Computed values

Within r2SCAN+rVV10, IrPtS5Zr [P21/m, monoclinic] is found to have a density of 6.78 g/cc, an energy relative to competing phases of 56 meV/atom and a cohesive energy of 5.33 eV/atom.